{"formula": "BCl₃* → BCl₂* + Cl* on Mo(321) precovered with 23.4 B/nm²", "case": "supercell area of 1.11 nm²", "xc": "harmonic transition-state theory on rev-vdW-DF2", "remark": "this method missed its lab check on clean surfaces' barriers; the layer has a lower arrangement that the search missed; the saddle has no imaginary mode on a rigid slab; the surface itself rearranges; counts from the reactant's rearranged layer", "common logarithm of the reaction probability per molecule striking the surface from the gas at 300 °C": 0.0}
{"formula": "α-quartz silicon(IV) oxide", "sg": "P3₂21", "case": "complex formed by Si-site B and Si-site As, charge -1, spin 1/2, about C1 symmetry, nucleus: As with 4 O at 1.75 to 1.89 Å, part of the defect and with the most spin", "xc": "PBEsol on HSE06 geometries", "remark": "this charge is never the stable one", "⁷⁵As nuclear quadrupole coupling constant [MHz]": 71.1, "atomic spin population (Voronoi partitioning) [electrons]": 0.343}
{"formula": "aqueous [MoCl5(H2O)]", "case": "octahedral, doublet", "xc": "ωB97M-V/SMD//B3LYP-D4 with no outer waters", "min. Mo-Cl Wiberg bond order (WBO)": 0.78, "Mo–Cl Wiberg bond index (highest value)": 0.99, "Wiberg index of the molybdenum–water bond": 0.30}
{"formula": "monoclinic HfO2", "sg": "P21/c", "case": "C on O's site next to Mg on Hf's site, charge +1, at a 3-fold site of O, C1 symmetry, local vibrational mode: the only one", "xc": "r2SCAN", "remark": "its lab check passed, but had no case like this", "harmonic frequency [cm-1]": 1008, "vibrational frequency in the harmonic approximation with the defect's C labelled as ¹³C rather than ¹²C [cm-1]": 984}
{"formula": "an isolated pair of neutral O and Zr atoms", "case": "lowest electronic state found, head-on collision, by centre-of-mass energy", "xc": "scalar-relativistic MP2", "remark": "not checked against measurements", "internuclear separation at closest approach for E = 1 eV [angstrom]": 1.275, "internuclear separation at closest approach for E = 3 eV [angstrom]": 1.245, "internuclear separation at closest approach for E = 10 eV [angstrom]": 1.164, "internuclear separation at closest approach for E = 30 eV [angstrom]": 1.027, "internuclear separation at closest approach for E = 100 eV [angstrom]": 0.834, "internuclear separation at closest approach for E = 1000 eV [angstrom]": 0.4326}
{"formula": "amorphous phase of In-Ga-Zn-O with 1:1:2 cation stoichiometry", "case": "In atom (bonded to 6 O; 3.89 Å from the defect) at an O vacancy (charge 0; the missing O was bonded to 2 In and 2 Zn; nearest metals Zn at 1.7 Å, In at 2.0 Å, In at 2.1 Å, Zn at 2.4 Å and In at 3.2 Å)", "xc": "LAK on r²SCAN geometries", "remark": "such values missed their lab check, which had only other elements; a learned potential made the glass", "nuclear quadrupole interaction constant C_Q(¹¹⁵In) [MHz]": 215}
{"formula": "vanadium trialuminide (Al₃V)", "sg": "I4/mmm", "case": "missing vanadium atom, D0₂₂ phase", "xc": "r2SCAN", "remark": "this method missed its lab check on diffusion in compounds; uses lower magnetic states in which it wasn't relaxed", "migration barrier in the basal plane [eV]": 3.77, "sum of defect formation energy and basal-plane migration barrier, stoichiometric crystal at 300 °C [eV]": 5.13}
{"formula": "NiCp2 adsorbed on bare Si(100), with buckled dimers (p(2×2))", "case": "molecular adsorption, coverage 0.85 nm⁻²", "xc": "ωB97M-V//r²SCAN+rVV10", "remark": "the same calculation in r2SCAN+rVV10 missed its lab check; its spin isn't that in which it was relaxed; partly dissociated, with a bond stretched by over 18%", "ΔE_ads (negative means binding) [eV]": -2.13}
{"formula": "the reaction Ru(acac)2(CO)2* → Ru(CH3C(O)CC(CH3)O)(acac)(CO)2* + H* on Al-terminated RuAl(100) precovered with 1.9 acac per nm²", "case": "1.61 nm² cell, acac: acetylacetonate", "xc": "RPBE//rev-vdW-DF2", "remark": "the barrier may be too high, as the path starts above the reactants' lowest state; the clean surface was searched harder than the layer", "transition-state energy relative to that on the clean surface, both referenced to the gas phase [eV]": 2.32}
{"formula": "gas-phase dissociative ionization e⁻ + 1,4-C6H4F2 → C6H3F2⁺ (SMILES Fc1[c]cc(F)cc1) + H + 2 e⁻", "case": "parent molecule: 1,4-difluorobenzene", "xc": "B2GP-PLYP-D3(BJ)//ωB97X-D3(BJ)", "remark": "this method's mean absolute error is over its lab check's limit", "thermochemical threshold E_th(0 K) [eV]": 14.06}
{"formula": "Ru/Si-terminated CsCl-structured RuSi(110) with adsorbed cyclo[CH₂CH₂CH₂CH₂CH]", "xc": "RPBE//rev-vdW-DF2", "remark": "the same calculation in rev-vdW-DF2 missed its lab check", "formation energy with CH₄(g) and H₂(g) as reference states [eV]": 5.31}
{"formula": "bare tungsten(110)", "case": "reaction Ru(acac)2(CO)2 → C12H13O6Ru* + H* (by C-H scission; Ru(acac)2(CO)2 = bis(acetylacetonato)dicarbonylruthenium), surface cell area 1.48 nm²", "xc": "RPBE//r²SCAN+rVV10", "remark": "r2SCAN+rVV10 missed its lab check on barriers; a lower path may exist; crowded by its periodic images; the adsorbed molecule has a nearly broken bond", "activation energy E_a referenced to the adsorbed state [eV]": 1.06}
{"formula": "unsupported 6-cation-layer HfO₂ (101) slab cleaved from the tetragonal P42/nmc phase", "case": "indexed using lattice parameters 3.6, 3.6 and 5.2 Å, nothing adsorbed, 1 Ba-for-Hf substitution(s) with 1 O vacancy per 45 Å² cell, dopants at the film center", "xc": "r²SCAN on r²SCAN+rVV10 geometries", "remark": "not checked against measurements; includes the doped film's leaving its phase", "solution energy (taking up rock-salt BaO and giving off monoclinic HfO2) [eV per Ba]": 0.000, "magnitude of the dopant-induced change in the vacuum potential step across the slab [eV]": 0.12}
{"formula": "Cs + Tl system (two neutral atoms in free space)", "case": "lowest-energy electronic solution found", "xc": "scalar-relativistic r²SCAN", "highest occupied orbital eigenvalue ε_H at 0.4 Å [eV]": -4.58, "highest occupied orbital eigenvalue ε_H at 0.45 Å [eV]": -4.87, "highest occupied orbital eigenvalue ε_H at 0.5 Å [eV]": -4.60, "highest occupied orbital eigenvalue ε_H at 0.6 Å [eV]": -5.12, "highest occupied orbital eigenvalue ε_H at 0.7 Å [eV]": -1.96, "highest occupied orbital eigenvalue ε_H at 0.8 Å [eV]": -3.25}
{"formula": "amorphous Si₃N₄ film surface with NH₂ and NH site densities of 4.3 and 4.3 nm⁻², respectively", "case": "reaction [C2H2N3]* + MoCl5 → Cl* + [C2H2N3]MoCl4 at a full inhibitor layer of 1,2,4-triazole (bound by triazole + NH2* → C2H2N3* + NH3; 3.4 per nm²), less one molecule per cell,, surface cell area 1.16 nm²", "xc": "r²SCAN+rVV10", "remark": "not checked against measurements; its edge-sharing tetrahedra may be unusually reactive; one patch of a glass that a learned potential made; the slab has a lower form", "apparent activation energy relative to the separated reactants [eV]": 0.40, "activation energy E_a referenced to the adsorbed state [eV]": 2.02, "reaction energy to the adsorbed products, relative to the separated reactants [eV]": -0.52, "net reaction energy with reactants and products at infinite separation [eV]": 0.23}
{"formula": "hydrolysis of Si(CH₃)(OH)₂–NHSiH₃ (a cluster mimicking SiCN) at the Si–N bond promoted by H₃PO₄(aq)", "case": "3 additional explicit water molecules, 1 M etchant, associative mechanism", "xc": "ωB97M-V/SMD//B3LYP-D4", "remark": "this method missed its lab check; the change with temperature is unreliable; ωB97M-V's Si-N barriers are far below those from measured etch rates", "ΔG‡ at 80 °C (maximum rise in G from the reactants or any prior minimum) [kJ/mol]": 56.8, "log10 of the per-bond transition state theory rate in s⁻¹ at 80 °C in 1 M etchant": 4.5, "ΔG‡ at 160 °C (maximum rise in G from the reactants or any prior minimum) [kJ/mol]": 74.8, "log10 of the per-bond transition state theory rate in s⁻¹ at 160 °C in 1 M etchant": 3.9}
{"formula": "saddle point of the gas-phase MoCl₅ + C₆H₅OH → Mo(OC₆H₅)Cl₄ + HCl reaction", "case": "doublet path; second reactant: a molecular model of a phenolic hydroxyl; surface modeled: an oxidised carbon mask, or a resist", "xc": "ωB97X-D3(BJ)", "modulus of the imaginary frequency ω‡ [cm-1]": 839, "total Hirshfeld charge of the reactant 1 fragment [e]": -0.04, "spin density summed over the first reactant's atoms": 1.01}
{"formula": "TaN", "sg": "P-6m2", "case": "Si migration by the interstitial mechanism", "xc": "r2SCAN", "Bader charge on Si at the saddle point [e]": 1.22, "local magnetic moment on Si in the transition state [μB]": 0.0, "relaxation volume at the saddle point [Å^3]": 19.5, "d_min(Si-N) at the TS [angstrom]": 1.58}
{"formula": "reaction Co(CO)2* → Co(CO)* + CO* on Co/Si-terminated CoSi(100) precovered with 8.5 SiCl per nm²", "case": "supercell area of 1.17 nm²", "xc": "harmonic transition-state theory on optB88-vdW//rev-vdW-DF2", "remark": "the same calculation in rev-vdW-DF2 missed its lab check on clean surfaces' barriers; the layer rearranges into a higher form than its reference, and a lower one may exist; the search may have missed a lower arrangement of the layer; only an estimate, as no saddle converged", "log₁₀ of the forward rate constant k_f (s⁻¹) at 200 °C": 11.8, "log₁₀ of the forward rate constant k_f (s⁻¹) at 300 °C": 12.0, "log₁₀ of the forward rate constant k_f (s⁻¹) at 400 °C": 12.2, "log10(k_rev/s⁻¹) at 300 °C, per site at unit coverages": 3.0}
{"formula": "Si₃₂C₁₆O₄₈H₃₂ model of organosilicate glass (SiCOH) in which one bridge in four is CH₂", "case": "reaction Si-O + NH3 → Si-NH2 + H-O of one molecule with one Si-O bond, breaking one 1.62 Å bond, chosen for its low saddle-point energy, between an attacked Si with 4 O ligands and a leaving O linking 2 Si at an angle of 162°", "xc": "r²SCAN+rVV10", "remark": "this method missed its lab check on reaction energies; the glass is a bond-switching model", "Δ_rE relative to the infinitely separated molecule and glass, negative if exoergic [eV]": 0.15}
{"formula": "reaction AuI₂(g) + e⁻ → AuI⁻(g) + I(g)", "xc": "B2GP-PLYP-D3(BJ)//ωB97X-D3(BJ)", "remark": "not checked against measurements", "thermochemical threshold E_th(0 K) [eV]": -0.10}
{"formula": "Si-terminated IrSi(011) with adsorbed cyclo[CH₂CH₂CH₂CHCH₂CH₂CHCH] (axes b < a < c)", "xc": "r²SCAN+rVV10//rev-vdW-DF2", "remark": "the same calculation in rev-vdW-DF2 missed its lab check", "formation energy with CH₄(g) and H₂(g) as reference states [eV]": 6.09}
{"formula": "first-order saddle point on the gas-phase potential energy surface for SiCl(CH₃)₃ + cyclo[CH₂SiH₂CH₂SiH₂] → Si(CH₃)₃(CH₂SiH₂CH₂SiH₂Cl)", "case": "singlet path; second reactant: a molecular model of a carbosilane ring of two Si; surface modeled: a low-k organosilicate", "xc": "ωB97X-D3(BJ)", "remark": "another of the model's groups binds in the highest saddle, which may lie too low", "modulus of the imaginary frequency ω‡ [cm-1]": 159, "Si···H separation in the additional bonding contact between the reactants [angstrom]": 2.02, "Mayer bond index of the additional Si–H bond joining the two reactants": 0.13, "total Hirshfeld charge of the reactant 1 fragment [e]": -0.13}
{"formula": "loss of one H atom from adsorbed CH₃CH₂CH₂C to the Ni(111) surface, leaving CH₃CH₂CHC* and H*", "xc": "rev-vdW-DF2", "remark": "this method missed its lab check", "activation energy from the adsorbed reactant [eV]": 0.76}